1. L12 HfIr3(100)/cubic zinc sulfide (100) interface, coincidence cell 2: r²SCAN+rVV10 shortest distance across 2.40 Å, interface dipole -1.51 eV